We ran r²SCAN ΔSCF on r²SCAN+rVV10 geometries on a C atom (bonded to 3 H and O) of intact adsorbed MeOH on fluorinated (110) surface of rutile TiO2 with 5.2 terminal and 5.2 bridging F atoms per nm² (surface coverage 0.87 nm⁻²) (remark: not checked against measurements; one of several forms of this termination; the surface is metastable, as it has a lower form) and found that its binding-energy shift of the C 1s XPS peak relative to C attached to 3 H and one O in gaseous methyl alcohol is 0.43 eV, its initial-state part of the C 1s shift (relative to C bonded to 3 H and O in gaseous MeOH) is 1.94 eV and its final-state (screening) part of the C 1s shift (relative to C bonded to 3 H and O in gaseous MeOH) is -1.51 eV.

When Ga diffusion along the Σ7 (21-30)[0001] symmetric tilt grain boundary in hcp Ru is calculated with DFT-PBEsol (remark: the same calculation in r2SCAN missed its lab check; may depend on the cell's width), the activation energy for diffusion along [0001] (including any defect formation energy) is 2.60 eV, the activation energy in the easiest direction minus the bulk value is -2.33 eV and the segregation-corrected activation energy difference, Q_gb + E_seg − Q_bulk (easiest direction) is -3.29 eV.

We ran r²SCAN+rVV10 on wurtzite GaN with Li on 4.17% of the cation sites and Ta on 4.17% of the cation sites (stress-free, one quasi-random Ga44Li2Ta2N48 cell) and found that its mean basal-plane Born effective charge of Ga (⊥ c) is 2.67 e, its average Born effective charge of Ga along the c axis is 2.80 e, its mean basal-plane Born effective charge of Li (⊥ c) is 0.95 e, its average Born effective charge of Li along the c axis is 1.02 e, its mean basal-plane Born effective charge of Ta (⊥ c) is 3.60 e and its average Born effective charge of Ta along the c axis is 4.24 e.

When B interstitial migration in niobium disilicide in P6_222 is calculated with DFT (r2SCAN) (remark: not checked against measurements), the activation barrier for 3D migration neglecting zero-point vibrational energy is 2.48 eV and the 3D migration energy barrier E_m with zero-point correction is 2.46 eV.

We ran LAK on r²SCAN geometries on an O atom (bonded to 1 Ga and 2 Zn; 2.62 Å from the defect) at an O vacancy holding one H (charge -1; as H on metal; the missing O was bonded to 2 Ga and 1 Zn; nearest metals Ga at 1.2 Å, Ga at 1.7 Å, Zn at 2.7 Å, Ga at 3.5 Å and Zn at 3.6 Å) in amorphous Ga-Zn mixed oxide with a molar Ga-to-Zn ratio of 1:1 (remark: such values missed their lab check; a learned potential made the glass; metals trap two of the electrons; the sign means little, as η is near 1) and found that its ¹⁷O NMR quadrupolar coupling parameter C_Q is -4.61 MHz.

When the aqueous cleavage of the Si-N bond of Si(SiH3)2(NH2)-NHSiH3 (a cluster model of silicon-rich nitride) by F⁻ (3 further explicit waters, etchant at 1 mol/L, associative path) is calculated with ωB97M-V/SMD//B3LYP-D4 (remark: this method missed its lab check; no saddle was found, so a constrained structure stands in for it), the electronic energy of the silicon–nitrogen bond cleavage transition state (TS3) referenced to the infinitely separated reactants is 13.9 kJ/mol.

We ran RPBE//rev-vdW-DF2 on the reaction 1.362 W(s) + HCHO(g) → 0.02128 W17O47(s) + WC(s) + H2(g) (remark: not checked against measurements) and found that its ΔE_el for the reaction is -1.68 eV, its Gibbs reaction energy at 200 °C, all gases at 1 bar each is -1.52 eV, its Gibbs reaction energy at 300 °C, all gases at 1 bar each is -1.45 eV and its Gibbs reaction energy at 400 °C, all gases at 1 bar each is -1.39 eV.

We ran r²SCAN+rVV10//rev-vdW-DF2 on the surface dissociation step CH(ad) → C(ad) + H(ad) on RuAl(110), Al/Ru termination (remark: the same calculation in rev-vdW-DF2 missed its lab check; the slab's lower magnetic state isn't used) and found that its transition-state energy relative to the adsorbed reactant is 0.96 eV.

We ran DFT-PBEsol on Hf0.5Zr0.5O2:(Al,Mo) in the polar Pca2₁ phase, on 12.5% and 6.25% of cation sites respectively (zero stress, single Hf13Zr13Al4Mo2O64 SQS, single domain, axis 1 ∥ long axis, axis 3 ∥ P (fluorite reference)) (remark: not checked against measurements; uncertain, as one strain is very soft) and found that its piezoelectric charge coefficient (d33) is -3.4 pm/V, its piezoelectric charge coefficient (d31) is -11.6 pm/V, its piezoelectric charge coefficient (d32) is -3.2 pm/V, its piezoelectric charge coefficient (d15) is -14.8 pm/V and its piezoelectric charge coefficient (d24) is 9.9 pm/V.

We ran r²SCAN ΔSCF on r²SCAN+rVV10 geometries on a surface O atom (bonded to Ta, and to Ti of the adsorbate; 1.0 Å below the adsorbate-free surface's top heavy atom) beside the adsorbed product of the step O-H* + O-Ti(NMe2)3* → (O)2Ti(NMe2)2* + HNMe2 (earlier: Ti(NMe2)4 binds at O-H and loses NMe2 as HNMe2) on non-crystalline Ta2O5 carrying 4.7 OH per nm² of surface (surface coverage 0.79 nm⁻²) (remark: its lab check passed, but had no case like this; one small patch, and a learned potential made the glass; the surface is metastable, as it has a lower form; the product may have lower forms) and found that its O 1s BE (vs. E_vac of the adsorbate-free surface, one-point calibration to experiment) is 534.45 eV, its O 1s binding energy shift relative to the substrate peak is -0.78 eV, its initial-state O 1s chemical shift referenced to the substrate signal is -0.68 eV and its O 1s final-state shift vs. the substrate line is -0.10 eV.

We ran r²SCAN with HSE06 band edges on Ag on Al's site in rhombohedral LaAlO3 in R-3c (remark: less sure for a partly filled d or f shell; r2SCAN misplaces the host's 4f levels; the host's gap may be too narrow) and found that its (+2/+1) level relative to the valence band maximum is 1.28 eV, its (+2/+1) level's depth below the conduction band minimum is 4.04 eV, its (+1/0) level relative to the valence band maximum is 1.54 eV, its (+1/0) level's depth below the conduction band minimum is 3.78 eV, its (0/−1) level relative to the valence band maximum is 2.62 eV and its (0/−1) level's depth below the conduction band minimum is 2.69 eV.

When O_i point defect near the interface of a-HfO2 on a-InGaZnO4 (at a depth of 5.5 Å in amorphous HfO2 from interface 2, bonded to 2 Hf + 1 O for q = +2 and to 3 Hf for q = -2) is calculated with TASK (remark: one site in one model; shallow levels aren't counted; the defect moves or rebonds away from this site), the equilibrium trap charge state with E_F at E_v of a-InGaZnO4 is 2 e and the q(E_F = E_CBM), a-InGaZnO4 is -2 e.

We ran DFT (r2SCAN) on ZrO2:(La,Mo) in the polar Pca2₁ phase, on 12.5% and 6.25% of cation sites respectively (zero stress, single Zr26La4Mo2O64 SQS, single domain, axis 1 ∥ long axis, axis 3 ∥ P (fluorite reference)) (remark: not checked against measurements) and found that its elastic tensor component C11 is 190 GPa, its elastic tensor component C22 is 299 GPa, its elastic tensor component C33 is 309 GPa, its elastic tensor component C23 is 104 GPa, its elastic tensor component C13 is 56 GPa and its elastic tensor component C12 is 73 GPa.

We ran DD-PBE0 on HSE06 geometries on Pd on Si's site in beta-Si3N4 in P63/m (charge -2, spin 1, about Cs symmetry, nucleus: Si with 4 N at 1.66 to 1.75 Å, 3.19 Å from the atom with the most spin, mean of 2 alike) (remark: the isotropic part lacks core polarization) and found that its ²⁹Si a_iso is 4.23 MHz and its ²⁹Si anisotropic HFCC A_aniso (A∥ = A_iso + 2A_aniso) is -0.66 MHz.

We ran rev-vdW-DF2 on inward diffusion of O at the Co/Si-terminated CoSi(100) surface (the most weakly bound atom of an adsorbed layer of 5.1 O atoms/nm² (4 per cell), with the others left on the surface, from its most stable site up to 2.15 Å deep to that 2.15 to 4.3 Å deep) (remark: not checked against measurements; magnetic, but relaxed without spin; not the effective barrier, as the route passes a lower minimum that would trap the atom) and found that its energy of the saddle point relative to the starting site, without zero-point energy is 2.21 eV.

We ran RPBE on rescaled rev-vdW-DF2 geometries on H at a subsurface interstitial site of Mo(100) (H areal density 1.3 nm⁻², energetically preferred site between 2.15 and 4.3 Å deep) (remark: the same calculation in rev-vdW-DF2 missed its lab check on pure metals) and found that its E − E(H on surface) is 1.21 eV.

When the Ca_Y–Ca_Y center in cubic yttrium oxide (charge -1, spin 1/2, on the Y site with 6 O at a mean 2.28 Å and the Y site with 6 O at a mean 2.28 Å, about C1 symmetry, nucleus: Y with 6 O at 2.23 to 2.32 Å, 2.32 Å from the atom with the most spin) is calculated with r²SCAN on HSE06 geometries (remark: this charge is never the stable one; the isotropic part lacks core polarization), the isotropic hyperfine constant a of yttrium-89 is 7.04 MHz and the axial component b of the ⁸⁹Y hyperfine tensor (where A∥ = a + 2b) is -0.19 MHz.

When an O atom (of a hydroxyl; neighbours Zn at 2.06 Å (which has 4 O), In at 2.20 Å (6 O), In at 2.32 Å (6 O); H at 0.983 Å; 0.98 Å from the defect) at interstitial H (charge +1; as a hydroxyl; nearest metals Zn at 2.4 Å, Ga at 2.4 Å, In at 2.6 Å, In at 2.6 Å and In at 2.7 Å) in amorphous phase of In-Ga-Zn-O with 1:2:1 cation stoichiometry is calculated with r²SCAN with half a core hole (remark: such values missed their lab check; a learned potential made the glass), the O K-edge absorption onset shift relative to the same atom without the defect is 2.32 eV and the defect-induced shift of the same atom's O K-edge absorption centroid is 1.41 eV.

When Mo randomly substituted for Ni in nickel monoaluminide in Pm-3m (c = 11.8/100 per lattice site, or 24% relative to Ni sites only) is calculated with DFT-PBEsol, the RMS atomic displacement from lattice sites is 0.15 Å and the maximum principal strain across cells, referenced to the volume-matched perfect crystal, with an uncertainty of up to 2 percentage points is 2.5 %.

When an O atom (bonded to 4 In at 2.21 to 2.25 Å) in In2O3 (amorphous) (pristine, quenched model 7) is calculated with HSE06 on r²SCAN geometries (remark: such values missed their lab check; a learned potential made the glass), the ¹⁷O NMR quadrupolar coupling parameter C_Q is 2.43 MHz.

When the gas-phase dissociative electron attachment e⁻ + Rh(acac) → Rh⁻ + acac (acac: acetylacetonato) is calculated with CCSD(T)//ωB97X-D3(BJ) (remark: not checked against measurements; a ground state's spin is unsure; an atom's spin-orbit lowering may be too small), the reaction threshold energy from thermochemistry at 0 K is 2.21 eV.

We ran DD-RSH-CAM on Pb_In in InAl3As4 in P-43m (chemically ordered alloy) (remark: this method missed its lab check on levels) and found that its free-to-bound emission linewidth at room temperature (hole capture in charge state 0) is 0.24 eV.

We ran DFT (r2SCAN) on Ta on Hf's site in amorphous Hf41Si11N48 (mean over sites) (remark: not checked against measurements; a learned potential made the glass; sites were chosen for an easy hop of the host's atom) and found that its vacancy binding energy, E_b, with a neighbouring Hf vacancy (positive if attractive) is -0.16 eV.

When V_O with added F near the a-La2O3/a-SiO2 interface (a-La2O3 side of interface 1, d = 3.1 Å) is calculated with DFT (r2SCAN) (remark: one site in one model; a lower electronic state wasn't relaxed; not checked against measurements), the E_B, positive when bound, relative to interstitial F 5.2 Å deep in amorphous La2O3, E_F = E_CBM of amorphous La2O3 is -0.19 eV.